crystal, symmetry, case, method, remark, result
ordered CdSe0.5Te0.5, P4/nmm, starting structure Pmn2_1, TPSS, -, calculated band gap 0.0 eV
In2NAs, P-4m2, -, GGA-PBEsol, -, volumetric mass density 6.254 g/cm3; nearest-neighbor distance averaged over all atoms 2.324 Å; unit-cell edge length a 3.900 Å; lattice parameter c 5.560 Å; mean distance d_avg of the 4 nearest atoms from the As site 2.570 Å
lithium bismuth bromide (LiBiBr4), -, "nanosheet, +0.5% in-plane biaxial strain", LDA+SOC, doubtful, direction-averaged hole mass m_h (harmonic mean) 1.173 m_e
Cu-Fe compound CuFe, P-6m2, "under biaxial strain of -3% in the (10-10) plane, other dimensions fixed", MACE-MPA-0 (machine-learned potential), -, strain energy per atom 21.89 meV/atom; average in-plane stress (tensile positive) -10.71 GPa